Computed values

Crystal	Symmetry	Case	Method	Remark	Result
W2VMoSe8	#10	-	r2SCAN	-	density of states within about 0.4 eV of the Fermi level 0.441 states/eV per atom
In7AlP8	#187	-	vdW-DF-cx	doubtful	density of states within about 0.4 eV of the Fermi level 0.104 states/eV per atom
titanium aluminium carbide 312	#194	-1.5% uniaxial strain parallel to [0001]	r2SCAN	-	density of states within about 0.4 eV of the Fermi level 0.281 states/eV per atom
Nb3Ta2HfC6	#8	(100) biaxial strain, ε = +3%	RPBE	-	density of states within about 0.4 eV of the Fermi level 0.331 states/eV per atom
RuCoNi2Si8	Cm	+3.6% shear strain between [100] and [010]	PBE	-	density of states within about 0.4 eV of the Fermi level 0.291 states/eV per atom; energy relative to the unstrained cell 2.357 meV/atom; shear stress 1.550 GPa
Nb5ZrN6	#65	-	optB88-vdW	-	density of states within about 0.4 eV of the Fermi level 0.484 states/eV per atom
Cr2WHfN4	P3m1	on the lattice of Cr2WMoN4	PW91	doubtful	density of states within about 0.4 eV of the Fermi level 0.488 states/eV per atom
VS2	Pbcn	-	PBEsol	-	density of states within about 0.4 eV of the Fermi level 0.639 states/eV per atom; energy relative to the P42/mnm structure -60.65 meV/atom
Mo2W2Se3Te5	#6	+2.25% shear, axes [100] and [010]	rev-vdW-DF2	-	density of states within about 0.4 eV of the Fermi level 0.304 states/eV per atom
HfZrTiN3	P-6m2	-1% biaxial strain in the (0001) plane	LDA	-	density of states within about 0.4 eV of the Fermi level 0.309 states/eV per atom
ZrMoCS	P-6m2	-	AM05	-	density of states within about 0.4 eV of the Fermi level 0.522 states/eV per atom
Al8Cu3Pt	#5	-	PBEsol	-	density of states within about 0.4 eV of the Fermi level 0.350 states/eV per atom
Sn3C2Ge	#156	-	LDA	-	density of states within about 0.4 eV of the Fermi level 0.169 states/eV per atom
Pb2Si4C3Ge3	#156	-	r2SCAN	-	density of states within about 0.4 eV of the Fermi level 0.096 states/eV per atom
Co8NbAl2Ti	#156	-	PBE	-	density of states within about 0.4 eV of the Fermi level 1.174 states/eV per atom; spin polarisation near the Fermi level -21.89 %; largest spin moment on one atom 0.723 μB
Hg3CoO4	#8	-	PBEsol+U	-	density of states within about 0.4 eV of the Fermi level 0.259 states/eV per atom; largest spin moment on one atom 2.885 μB